## CoCuSn2 in P-3m1, No. 164
PBEsol results
theoretical E_g: 0.00 eV